Computed values

Formula; Symmetry; Method; Result
RbNa2PmI6; R3, #146; r2SCAN+rVV10; "nearest neighbours (Pm–I) 3.11 Å; nearest neighbours (Na–I) 3.13 Å; nearest neighbours (Rb–I) 3.51 Å"
CsBa2PuO5; Immm; r2SCAN; "nearest neighbours (Pu–O) 2.13 Å; nearest neighbours (Ba–O) 2.61 Å; nearest neighbours (Cs–O) 3.34 Å"
Ca2Pt4Si3Sb; P-4m2, #115; r2SCAN; "nearest neighbours (Pt–Si) 2.38 Å; nearest neighbours (Pt–Sb) 2.60 Å; nearest neighbours (Ca–Pt) 3.25 Å"
K2MgNp2S6; C2/m, #12; r2SCAN+rVV10; "nearest neighbours (Mg–S) 2.64 Å; nearest neighbours (Np–S) 2.70 Å; nearest neighbours (K–S) 3.17 Å"
SrMg2AuZn; I4mm, #107; r2SCAN; "nearest neighbours (Au–Zn) 2.61 Å; nearest neighbours (Mg–Au) 2.77 Å; nearest neighbours (Sr–Zn) 3.39 Å"
K2UHfN4; P2/m, #10; r2SCAN; "nearest neighbours (U–N) 2.14 Å; nearest neighbours (Hf–N) 2.20 Å; nearest neighbours (K–N) 2.86 Å"
ScNiAs2; P4/nmm, #129; r2SCAN; "nearest neighbours (Ni–As) 2.35 Å; nearest neighbours (As–As) 2.70 Å; nearest neighbours (Sc–As) 2.86 Å"
Ni12Pd2Si7; P-6, #174; r2SCAN; "nearest neighbours (Ni–Si) 2.24 Å; nearest neighbours (Pd–Si) 2.64 Å"
Cu2MnGeTe2S2; Fmm2; r2SCAN; "nearest neighbours (Cu–S) 2.30 Å; nearest neighbours (Ge–S) 2.31 Å; nearest neighbours (Mn–S) 2.44 Å; nearest neighbours (Ge–Te) 2.57 Å"
LaRuGa4; Pmma, #51; r2SCAN; "nearest neighbours (Ru–Ga) 2.37 Å; nearest neighbours (La–Ru) 3.07 Å"
CeRhSn2; Cmcm, #63; r2SCAN; "nearest neighbours (Rh–Sn) 2.63 Å; nearest neighbours (Ce–Sn) 3.22 Å; nearest neighbours (Ce–Rh) 3.41 Å"
La3CoAl3Si2; P-62m, #189; r2SCAN; "nearest neighbours (Co–Al) 2.71 Å; nearest neighbours (Al–Si) 2.87 Å; nearest neighbours (La–Co) 2.89 Å"
PaVSiO6; P312; r2SCAN; "nearest neighbours (Si–O) 1.79 Å; nearest neighbours (V–O) 1.98 Å; nearest neighbours (Pa–O) 2.21 Å"
BaSrAgZn; Amm2; r2SCAN; "nearest neighbours (Ag–Zn) 2.74 Å; nearest neighbours (Sr–Zn) 3.33 Å; nearest neighbours (Ba–Ag) 3.46 Å"
Sr2GdCu2IrO8; P4/mmm, #123; r2SCAN; "nearest neighbours (Cu–O) 1.92 Å; nearest neighbours (Ir–O) 1.92 Å; nearest neighbours (Gd–O) 2.42 Å; nearest neighbours (Sr–O) 2.72 Å"
K3Sr2PaO6; C2/m, #12; r2SCAN; "nearest neighbours (Pa–O) 2.21 Å; nearest neighbours (Sr–O) 2.54 Å; nearest neighbours (K–O) 2.75 Å"
La3PdAu2; Cmmm, #65; r2SCAN; "nearest neighbours (La–Pd) 3.06 Å; nearest neighbours (La–Au) 3.22 Å"
C16H22O2; P-1; r2SCAN+rVV10; "nearest neighbours (H–O) 0.98 Å; nearest neighbours (C–H) 1.09 Å; nearest neighbours (C–C) 1.39 Å; nearest neighbours (C–O) 1.42 Å"
CaY2F8; Fmm2, #42; r2SCAN; "nearest neighbours (Ca–F) 2.17 Å; nearest neighbours (Y–F) 2.24 Å"
YPt5; Cmmm, #65; r2SCAN; "nearest neighbours (Pt–Pt) 2.77 Å; nearest neighbours (Y–Pt) 2.85 Å"
Li3In(PO4)2; C2/m, #12; r2SCAN; "nearest neighbours (P–O) 1.50 Å; nearest neighbours (Li–O) 1.92 Å; nearest neighbours (In–O) 2.14 Å"
PdSnF6; P-31c; r2SCAN; "nearest neighbours (Sn–F) 1.98 Å; nearest neighbours (Pd–F) 2.18 Å"
HfTa4Mn5; P4/mmm, #123; r2SCAN; "nearest neighbours (Ta–Mn) 2.60 Å; nearest neighbours (Hf–Mn) 2.72 Å"
Ti2Ni2Ir2GaAl; P-4m2, #115; r2SCAN; "nearest neighbours (Ir–Al) 2.61 Å; nearest neighbours (Ti–Ir) 2.61 Å; nearest neighbours (Ni–Ga) 2.62 Å; nearest neighbours (Ti–Ni) 2.62 Å"